Crystal & Symmetry & Theory & Result \\
\hline
C4H20MnN4O18V6 & P-1 & r2SCAN+U+rVV10 & site moments (Mn) 4.14 μB \\
EuAg3P2S8 & C2/c & r2SCAN & net moment 0.43 μB/atom \\
KDyP4O12 & C2/c & r2SCAN & mean electron mass 0.52 m_e \\
HfTa4Nb2 & Ama2 & r2SCAN & mean Bader charge (Hf) 0.84 e; mean Bader charge (Ta) -0.31 e; mean Bader charge (Nb) 0.21 e \\
BaPu(BO3)2 & R-3 & r2SCAN shifted to the HSE06 gap & refractive index at 589 nm (across c) 1.89; refractive index at 589 nm (along c) 1.75 \\
ScCuZn & Amm2 & r2SCAN & wavelength (dip in reflectance) 410 nm; reflectance (dip in reflectance) 39 % \\
Mg2Pt3Ge & R-3m & r2SCAN & plasma frequency 4.21 eV; rms Fermi velocity 6.50 ×10⁵ m/s; resistivity times mean free path 19.2 ×10⁻¹⁶ Ω m²; lowest plasma frequency 3.02 eV; highest plasma frequency 5.92 eV; resistivity times mean free path along best axis 10.3 ×10⁻¹⁶ Ω m² \\
RbSrBeCl5 & C2/c & HSE06 & calculated least direct gap 6.81 eV; calculated band gap with spin-orbit coupling 6.77 eV \\